First-principles data

Task: estimate the PBEsol result for RuRh5 (C2/m).
Answer: cell length a 11.65 Å, length of lattice vector b 2.671 Å, cell length c 5.345 Å, calculated density 12.62 g/cc, mean nearest-neighbour distance 2.650 Å and lattice angle β of the conventional cell 103.2 deg

Q: What does PBE give for a neutral C-site vacancy (next to 1 Ga and 3 Nb) in GaNbC2 (P6_3mc) (32 atoms/cell)?
A: The avg. 1NN radial relaxation around the defect (+ outward, − inward) is -0.008 Å and the maximum change in position of a host atom is 0.166 Å.

Q: What does PBEsol give for NiCuAg (Cmcm)?
A: The volume is 12.8 Å³ per atom.

Task: estimate the PBEsol result for C49 hafnium digermanide(001) surface (5.6 Å thick).
Answer: mean nearest-neighbour distance 2.643 Å, extent of the slab's atomic coordinates along the surface normal 3.946 Å and minimum atomic pair distance r_min 2.525 Å

Task: estimate the SevenNet-l3i5 (machine-learned potential) result for Ge5Si (I-4m2).
Answer: volume 23.1 Å³ per atom

Task: estimate the r2SCAN+D3(BJ) result for pyrite-type copper disulphide.
Answer: D(E) averaged from about 0.4 eV below to about 0.4 eV above EF 0.454 states/eV per atom

Q: What does WC give for a film with its surfaces parallel to the (100) planes of NbMnGe4 (~8 Å thick ({001} of the parent tetragonal lattice))?
A: The workfunction is 4.53 eV.

Task: estimate the PBEsol result for Ti2Ag (I4/mmm).
Answer: D(E) averaged from about 0.4 eV below to about 0.4 eV above EF 0.774 states/eV per atom